DFT results

| Crystal | System | Functional | Remark | 2D density of Zr(film)···Al(electrode) close contacts [per nm²] | Shortest contact distance between film Zr and electrode Al atoms [Å] | Average Zr–Al contact length (Zr in the film, Al in the electrode) [Å] | 2D density of Hf(film)···Al(electrode) close contacts [per nm²] | Shortest contact distance between film Hf and electrode Al atoms [Å] | Average Hf–Al contact length (Hf in the film, Al in the electrode) [Å] |
|---|---|---|---|---|---|---|---|---|---|
| shorted Hf₀.₅Zr₀.₅O₂ FeCAP (Pca21 phase, (001) orientation) with RuAl(110) on both sides | 8 cation planes thick, ordered alloy, CsCl-type RuAl strained to fit the film, abrupt single-domain model, polarization counted from cubic fluorite, with 1/2 O added for each outermost cation at its top interface, polarized away from the top interface, at the interface that the polarization points toward | r²SCAN+rVV10 | not checked against measurements; the film reconstructed here | 6.3 | 2.79 | 3.04 | 6.3 | 2.81 | 3.19 |